First-principles data

Formula & Case & Method & Remark & Energy referenced to the AbA Ba stacking configuration [meV per unit cell] & Interlayer spacing d (between the facing atomic planes) [Å] \\
\hline
BP/MoSSe heterobilayer (BP above, MoSSe ordered S–Mo–Se bottom to top) in the AbA Ac stacking & stacking written from the bottom layer up, anion sites capitalized, lattice mismatch fully accommodated by strain & optB86b-vdW & not checked against measurements; sensitive to the choice of valence shells & 28.23 & 3.764 \\